1. single-layer SiSe with the SnS-type structure, uniform P reversal, clamped lattice: r2SCAN+rVV10 (remark: not checked against measurements; the gap closes away from the polar form, so it's sensitive to the k-mesh) energy barrier ΔE for ferroelectric switching 732.40 meV per 4-atom cell
2. SnS-type single-layer SnSiSeTe (top sublayer Si + Te, bottom sublayer Sn + Se), uniform P reversal, clamped lattice: r2SCAN meta-GGA (remark: not checked against measurements; the gap closes away from the polar form, so it's sensitive to the k-mesh) energy barrier ΔE for ferroelectric switching 228.89 meV per 4-atom cell
3. one monolayer of SiGeS2 in the SnS structure type, oriented with Si,S above and Ge,S below, uniform P reversal, clamped lattice: DFT-LDA (remark: not checked against measurements; the gap closes away from the polar form, so it's sensitive to the k-mesh) energy barrier ΔE for ferroelectric switching 458.61 meV per 4-atom cell